bare Ru(0001), MoCl5 adsorbed on a full inhibitor layer of aniline (bound by aniline → C6H6N* + ½ H2; 1.9 per nm²), less one molecule per cell,, 1.57 nm² cell; optB88-vdW//r2SCAN+rVV10 (remark: not checked against measurements); molecular adsorption energy (negative if bound) -5.38 eV
4H-SiC (P6₃mc), migration of the Zr interstitial, path: the lowest for long-range travel within one plane, charge 0; r²SCAN (remark: a change of spin could lower the barrier; the supercell may bias an open shell's anisotropy; not checked against measurements); minimum eigenvalue of ΔPij = Pij(saddle) − ⟨Pij(ground state)⟩, averaged over orientations, P being the elastic dipole tensor (positive for expansion) -10.2 eV; middle eigenvalue of ΔP = P_saddle − ⟨P_ground state⟩, with ⟨ ⟩ the average over orientations (positive for lattice expansion) 1.9 eV; largest eigenvalue of ΔPij = Pij(saddle) − ⟨Pij(ground state)⟩ averaged over orientations (positive for lattice expansion) 9.9 eV
ZrHfO₄ (Pc), Cu atom occupying a Hf lattice site, polar orthorhombic phase, Hf and Zr in alternate (001) planes, charge -2, spin 1/2, about C1 symmetry, nucleus: Zr with 7 O at 2.02 to 2.37 Å, 3.62 Å from the atom with the most spin; DD-PBE0 on HSE06 geometries (remark: hardly checked against measurements for such a metal; the isotropic part is numerically unsure by about 3 MHz; the isotropic part lacks core polarization); ⁹¹Zr Fermi contact term A_iso -1.53 MHz
uncharged 180° domain wall in an NbOI2-type monolayer of NbOCl2, started between two pairs of chains, two walls per 4 cells; r2SCAN+rVV10 (remark: not checked against measurements; the wall may be at a saddle, and functionals differ widely); domain wall energy (negative if stripe domains are favored) 0.09 meV/Å; wall width (from the steepest gradient between rows) 3.8 Å; maximum polar displacement within a domain as a fraction of the single-domain value 1
amorphous SiO2 with one OH group to six Si (modelled as Si36O75H6), reaction Si-OH + H2O → Si-OH + H2O of one molecule with one Si-OH bond, at one 1.61 Å bond picked as typical, with the attacked Si bonded to 4 O, and the leaving O to 1 H and 1 Si at an angle of 127° to the bond; r2SCAN on r2SCAN+rVV10 geometries (remark: the same calculation in r2SCAN+rVV10 missed its lab check on reaction energies; the glass is a bond-switching model; an exchange, so it measures only a rearrangement of the glass); ΔE_rxn (vs. free molecule + empty glass, by-product removed to the gas phase, negative = favourable) 0.00 eV
WSi₂ (I4/mmm), Si vacancy; LAK + defect scattering theory (remark: not checked against measurements; only the initial slope, as a whole at.% may add far less; may not be converged with the cell's size); direction-averaged residual resistivity per atomic percent in the dilute limit 155 μΩ cm per at.%
bare W(110), reaction SiMe3(NMe2) → C5H14NSi* + H* (by C-H scission; SiMe3(NMe2) = (dimethylamino)trimethylsilane), 1.13 nm² cell; optB88-vdW//r2SCAN+rVV10 (remark: r2SCAN+rVV10 missed its lab check on barriers); activation energy from the adsorbed state 0.43 eV; transition-state energy relative to the separated reactants -0.70 eV
cubic Y₂O₃ (Ia3̄), Ni atom occupying an Y lattice site, energetically preferred configuration in each charge state; DD-r2SCAN (remark: the supercell may bias an open shell's anisotropy; not checked against measurements); min. slope of formation energy vs. (001) biaxial tensile strain across orientational variants of the defect, charge 0 85 meV/%; upper bound over defect orientations of the formation energy change per unit tensile biaxial strain in the (001) plane, defect charge 0 157 meV/%; lowest slope of formation energy vs. tensile strain among defect orientations, uniaxial stress along [110], charge 0 13 meV/%; dE_f/dε for uniaxial stress ∥ [110] (ε > 0 in tension, q = 0, max. over orientations) 114 meV/%
bare TiN(100), bis(ethylcyclopentadienyl)ruthenium adsorbed on a full inhibitor layer of 1,3-dimethylimidazol-2-ylidene (bound by IMe → C5H7N2* + ½ H2; 3.4 per nm²), 1.78 nm² cell, gas at 10 Pa; transition-state theory on optB88-vdW//r2SCAN+rVV10 (remark: not checked against measurements; its electronic state is in doubt; with estimated vibrations); common logarithm of the fraction of sites occupied by the intact molecule at equilibrium at 250 °C, disregarding reactions -5.8
gaseous SiCl2(NMe2)2, name: dichlorobis(dimethylamino)silane; ωB97X-D3(BJ); ZPE correction 4.664 eV
amorphous HfO₂ with 6.7 OH/nm², reaction O-H* + Hf(NMe2)4 → O-Hf(NMe2)3* + HNMe2 (Hf(NMe2)4 = tetrakis(dimethylamido)hafnium) at a full inhibitor layer of benzenethiol (bound by PhSH + OH* → C6H5S* + H2O; 4.2 per nm²), in-plane cell area 1.19 nm², pressure of the gas 10 Pa; transition-state theory on ωB97M-V//r2SCAN+rVV10 (remark: not checked against measurements; a surface atom is drawn up, over an unknown barrier; from a constrained structure, not a true saddle; one patch of a glass that a learned potential made; other bonds change too; with estimated vibrations); log10(r_net / s⁻¹) per site at 150 °C, competing reactions neglected -30.4; log10(r_net / s⁻¹) per site at 250 °C, competing reactions neglected -25.6; log10(r_net / s⁻¹) per site at 350 °C, competing reactions neglected -22.3
elementary step CH₃NH₂* → CH₃* + NH₂* on NiAl(110) with mixed Al/Ni termination; rev-vdW-DF2 (remark: not checked against measurements); ΔE_rxn (species adsorbed separately) 0.37 eV
amorphous Al2O3 with 7.2 OH per nm², MoO2Cl2 adsorbed on a full inhibitor layer of dichlorodimethylsilane (bound by SiMe2Cl2 + H* → SiC2H6Cl* + HCl; 3.6 per nm²), 1.11 nm² cell; transition-state theory on optB88-vdW//r2SCAN+rVV10 (remark: not checked against measurements; one patch of a glass that a learned potential made; the slab has a lower form; with estimated vibrations); decadic logarithm of the molecular desorption rate constant in s⁻¹ at 250 °C 12.6
AlAs, W in an interstitial position, dopant-favourable growth limit, μ_W − μ_W(elemental) = 0 eV; r2SCAN with HSE06 band edges (remark: a lower state may be missing; the defect may not keep this charge in a larger cell; not checked against measurements); defect formation energy at the valence band maximum (q = -1) 6.99 eV
amorphous InGaZnO4, O atom (bonded to 2 In, 1 Ga and 1 Zn; 2.81 Å from the defect) at an O vacancy holding two H (charge +2; as one H on metal and a hydroxyl; the missing O was bonded to 2 In and 1 Zn; nearest metals In at 2.0 Å, In at 2.3 Å, Zn at 2.7 Å, Ga at 3.4 Å and Ga at 3.6 Å); r²SCAN (remark: not checked against measurements; a learned potential made the glass; the structure isn't a minimum in HSE06; without the cell's charged background, about 0.2 eV higher per unit of positive charge; with the core hole its sign may differ); O 1s binding energy shift in the initial-state approximation, relative to the O mean in the pristine film 0.09 eV; initial-state O 1s core-level binding energy shift relative to the same atom in the defect-free structure 0.12 eV
polar orthorhombic (Pca21) ZrO2 with Ti on 3.12% of the cation sites, stress-free, one quasi-random Zr31TiO64 cell, uniform polarization reversal through the tetragonal structure; r2SCAN+rVV10; saddle-point volume per cation site 33.89 Å3; calculated band gap Eg (at the transition state) 3.69 eV